Th diffusion in fcc Ir (bulk) by r²SCAN (remark: this method missed its lab check) => diffusion barrier of the Th_IrV_Ir pair 2.54 eV